Calculated properties

bare amorphous InGaZnO4, surface Zn atom (bonded to 3 O, and to N of the adsorbate; 1.5 Å below the adsorbate-free surface's top heavy atom) beside intact adsorbed HfCp(NMe2)3, coverage 0.86 per nm²; HSE06 ΔSCF on r²SCAN+rVV10 geometries (remark: its lab check passed, but had no case like this; one small patch, and a learned potential made the glass; its calibration, in a metal, may not carry over); core-level Zn 2p3/2 binding energy (from the vacuum level of the adsorbate-free surface, calibrated to one measured line): 1027.26 eV
hydroxylated wz-ZnO(0001) (5.6 μ-OH nm⁻²), surface Zn atom (bonded to 3 O, and to O of the adsorbate; 1.3 Å below the adsorbate-free surface's top heavy atom) beside reacted acetic acid (split into C2H3O2 (on Zn) and H (on O)), coverage 0.92 per nm²; r²SCAN ΔSCF on r²SCAN+rVV10 geometries (remark: the slab has an unscreened polarization field; the slab's own field lowers the top's lines by roughly 0.2 eV against the substrate's; its calibration, in a metal, may not carry over; other products may be lower); core-level Zn 2p3/2 binding energy (from the vacuum level of the adsorbate-free surface, calibrated to one measured line): 1024.19 eV
α-cristobalite SiO₂(101) with 4.9 Q³ silanols/nm², Zn atom (in C2H7HfO3Zn; bonded to 2 O and C) of the adsorbed product of the step Hf-O-H* + ZnEt2 → Hf-O-ZnEt* + C2H6 (earlier: HfCl4 binds at O-H and loses Cl as HCl, then H2O replaces the grafted group's Cl with OH, releasing HCl (three times)), coverage 0.61 per nm²; HSE06 ΔSCF on r²SCAN+rVV10 geometries (remark: its lab check passed, but had no case like this; its calibration, in a metal, may not carry over; the product may have lower forms); core-level Zn 2p3/2 binding energy (from the vacuum level of the adsorbate-free surface, calibrated to one measured line): 1028.18 eV
β-Si₃N₄ (0001) surface without adsorbates, Zn atom (in C2H5Zn; bonded to C, and to 3 N and Si of the surface) of reacted ZnEt2 (split into C2H5Zn (on N and Si) and C2H5 (on Si)), coverage 0.67 per nm²; HSE06 ΔSCF on r²SCAN+rVV10 geometries (remark: its lab check passed, but had no case like this; the surface is metastable, as it has a lower form; its calibration, in a metal, may not carry over; other products may be lower; less sure, as electrons probably drifted into a level that the hole pulls down); core-level Zn 2p3/2 binding energy (from the vacuum level of the adsorbate-free surface, calibrated to one measured line): 1028.70 eV